Calculated properties

Calculations on LiZn(110) (Pm-3m, #221) (12.9 Å film) with PBEsol yield a mean nearest-neighbor separation of 2.642 Å, an extent of the slab's atomic coordinates along the surface normal of 12.33 Å and a minimum interatomic distance of 2.572 Å.
With PET-OMat-S+D3(BJ) (machine-learned potential), we obtain for neutral carbon at an interstitial site (C_i) in laitakarite (Bi4Se3) (28-atom cell, Se-rich) a formation enthalpy of 3.8 eV.
Calculations on As substituting for Si in ThCo2Si2 (I4/mmm) (1 in 10) with r²SCAN (remark: doubtful: the average over energy may be far from the value at the Fermi level itself, and can even change the other way) yield a spin polarisation near the Fermi level of 16.75 %.
Calculations on a substitutional copper impurity at the cobalt site (Cu_Co) (site 1 of 2) in alpha-Co2Si (1 in 16) with SevenNet-0 (machine-learned potential) yield a substitution energy E_sub of 0.7 eV.
With PBE0@PBE, we obtain for ordered Sn0.5Si0.5O2(010) (Cmmm, #65) (9.7 Å film) an electron affinity χ of 4.9 eV.
Calculations on Bi8TeSe5 (P2/m) with LDA (remark: doubtful: it includes the strain energy of another functional's geometry) yield a ΔH_mix relative to Bi4Te3 (R-3m) and Bi4Se3 (R-3m) of 11.28 meV/atom.
Calculations on a neutral Hf vacancy in Hf2CO (R-3m) (28-atom cell) with PBE yield a density of states N(E) averaged over approximately E_F ± 0.4 eV of 0.248 states/eV per atom.
Calculations on TiVO4 (Cmmm, #65) with PBEsol yield a mean atomic volume of 10 Å³ per atom.